Compound & Space group & System & Theory & Remark & Result & measured \\
\hline
Ba₃Pt₄As₄ & Immm, No. 71 & - & r²SCAN & - & heat of formation -1.0 eV per atom & - \\
Ti₃Pd₄ & Cmcm, No. 63 & - & r²SCAN & - & heat of formation -0.6 eV per atom & - \\
La₃Ga₅O₁₂ & Ia-3d, No. 230 & - & DD-RSH-CAM with spin-orbit coupling & - & offset of the lowest direct gap above the band gap calculated with DD-RSH-CAM 0.00 eV & - \\
Sc₃BO₆ & Pnma, No. 62 & - & HSE06 & - & theoretical direct gap Eg^dir 6.31 eV & - \\
NaPd3B & Pm-3m & (210) surface & r²SCAN & - & E_vac − EF 3.7 eV & - \\
Nb₃₆MnSi₂₃ (0 1 1) surface & Pmm2, No. 25 & - & r²SCAN & - & surface energy per unit area 2.2 J m-2 & - \\
Ba₃TiO₅ & I4/mcm, No. 140 & - & r²SCAN & - & atomic volume 18 Å³ per atom & - \\
La₄CoCu₃ & Pmm2, No. 25 & - & r2SCAN+rVV10 & - & modulus of elasticity in shear 13 GPa; Young's modulus E 36 GPa & - \\
HfSiO4 & I41/amd & - & G0W0 with spin-orbit coupling & - & theoretical Eg 8.2 eV & HfSiO4 (amorphous): band gap 6.0 eV \\
La₂ZnSnO₆ & P2₁/c, No. 14 & - & HSE06 & - & atomic volume 13 Å³ per atom & - \\
NaZn₄As₃ & R-3m, No. 166 & - & r²SCAN & - & heat of formation -0.4 eV per atom & - \\
TaPt₁₂Al₃ (1 1 4) surface & P4/mmm, No. 123 & - & RPBE & - & oxygen adsorption energy calculated with the RPBE functional -0.48 eV; carbon adsorption energy calculated with the RPBE functional 2.05 eV; RPBE adsorption energy of C relative to that of O 2.521 eV & - \\
Ti9In3O2 & C2/m & (111) surface & r²SCAN & - & surface energy per unit area 1.6 J m-2 & - \\
312 MAX phase Ti₃SnC₂ & - & - & r²SCAN & - & magnetic moment per atom 0.0 μB/atom & - \\
Mg₃Al₂Ge₃O₁₂ & Ia-3d, No. 230 & - & r²SCAN & - & calculated density 4.41 g/cm³; energy above the convex hull of competing phases 36 meV per atom; E_coh 5.46 eV per atom & - \\
Rb2SnO2 & P-1 & - & r2SCAN+rVV10 & - & heat of formation -1.6 eV per atom & - \\
CaPd₄P₂ & P4₂/mnm, No. 136 & - & r²SCAN & - & modulus of elasticity in shear 39 GPa; Young's modulus E 106 GPa & - \\
Zr₆ZnTe₂ & P-62m, No. 189 & - & r²SCAN & - & modulus of elasticity in shear 55 GPa; Young's modulus E 143 GPa & - \\
Pd₄Se (1 0 2) surface & P-42₁c, No. 114 & - & r²SCAN & on (102), next to Pd & dissociative adsorption barrier of gas-phase H₂O (r2SCAN) 0.60 eV; dissociation barrier of adsorbed H₂O (r2SCAN) 1.22 eV; r2SCAN TS energy for H₂O dissociation relative to the gas-phase molecule and clean surface 0.598 eV; adsorption energy ΔE_ads of H₂O dissociated into neighboring fragments, calculated with r2SCAN -0.12 eV & - \\
TiNi4As2 & P42/mnm & - & r²SCAN & - & calculated density 8.12 g/cm³; energy above the convex hull of competing phases 43 meV per atom; E_coh 4.58 eV per atom; density of states at the Fermi energy 0.72 per eV per atom & - \\
HfRhGe & P-62m, No. 189 & - & r²SCAN & - & atomic volume 16 Å³ per atom & - \\
GeS₃ & P2₁/m, No. 11 & - & r2SCAN+rVV10 & - & modulus of elasticity in shear 12 GPa; Young's modulus E 30 GPa & - \\
CuMgO2 & Cmme & - & r²SCAN & - & largest site-resolved magnetic moment 0.55 μB; magnetisation μ0M 0.00 T; energy gain of the FM state over the most stable alternative spin configuration -98 meV per magnetic atom & - \\
WRh₂Zn & I4/mmm, No. 139 & - & r²SCAN & - & heat of formation -0.2 eV per atom & - \\
AgCd2InS4 & I-42m & - & r2SCAN+rVV10 & - & heat of formation -0.7 eV per atom & - \\
Bi₇Cu₁₆TaO₃₂ & C2, No. 5 & - & HSEsol & - & atomic volume 11 Å³ per atom & - \\
Ti₂CO (10-14) surface & R-3m, No. 166 & - & r²SCAN & - & E_vac − EF 2.7 eV & - \\
Al₂SbAs (1 0 0) surface & P-4m2, No. 115 & - & r²SCAN & - & surface energy per unit area 0.7 J m-2 & - \\
Sm2Ti2O7 & Fd-3m & - & GGA-PBEsol & - & atomic volume 12 Å³ per atom & - \\
PbFCl-type LaSeF & P4/nmm, No. 129 & - & r²SCAN & - & average surface energy of the equilibrium crystal shape 0.60 J m-2; percentage of total facet area from the dominant form in the equilibrium morphology 52 %; flatness of the equilibrium crystal shape 1.409; elongation of the equilibrium crystal shape 1; particle sphericity from the Wulff construction 0.90; E_form (5 nm NP) -3.235 eV per atom & - \\
magnetoplumbite-type BaGa₁₂O₁₉ & - & - & r²SCAN & - & atomic volume 10 Å³ per atom & - \\
Mg8Cd16OSe15S8 & P1 & - & HSEsol & - & atomic volume 25 Å³ per atom & - \\